Simulation summary

Within PBEsol on HSE06 geometries, Zn on Sn's site in rutile SnO2 in P42/mnm (charge +1, spin 3/2, about Cs symmetry, nucleus: Sn with 6 O at 2.01 to 2.15 Å, 2.15 Å from the atom with the most spin, mean of 2 alike) (remark: a lower, rearranged state exists; not a gapped ground state in this method; the isotropic part lacks core polarization) is found to have a Fermi contact term of the ¹¹⁹Sn hyperfine interaction of 65.5 MHz and an anisotropic ¹¹⁹Sn hyperfine coupling constant b (A∥ = a + 2b) of 1.36 MHz.

Within PBEsol on HSE06 geometries, Ca on Ga's site next to Sn on Ga's site in wurtzite GaN in P63mc (charge +1, spin 1/2, about C1 symmetry, nucleus: Sn with 4 N at 2.00 to 2.05 Å, part of the defect, 4.9 Å from the atom with the most spin) (remark: rough, as it's sensitive to the k-mesh; the isotropic part lacks core polarization) is found to have a Fermi contact term of the ¹¹⁹Sn hyperfine interaction of 5.14 MHz and an anisotropic ¹¹⁹Sn hyperfine coupling constant b (A∥ = a + 2b) of -0.09 MHz.